Calculated properties

compound & symmetry & system & theory & ⁶⁹Ga nuclear quadrupole coupling eQV_zz/h [MHz] & Voronoi spin population of the atom [electrons] \\
\hline
beta-gallium oxide & - & Ga-site Cu, charge -1, spin 1/2, on the Ga site with 6 O at a mean 2.00 Å, about C1 symmetry, nucleus: Ga with 4 O at 1.82 to 1.88 Å, 3.32 Å from the atom with the most spin, mean of 2 alike & r²SCAN on HSE06 geometries & 16.4 & 0.004 \\
wurtzite gallium nitride & - & Ga-on-N antisite defect, charge -1, spin 1/2, about Cs symmetry, nucleus: Ga with 4 N at 1.92 to 1.96 Å, 4.99 Å from the atom with the most spin, mean of 2 alike & r²SCAN on HSE06 geometries & 5.82 & 0.007 \\
IGZO (InGaZnO4) & P2/m & Ga-site Fe, Ga and Zn ordered in rows, charge 0, spin 5/2, about Cs symmetry, nucleus: Ga with 5 O at 1.87 to 2.17 Å, 3.31 Å from the atom with the most spin, mean of 2 alike & PBEsol on HSE06 geometries & 9.14 & 0.009 \\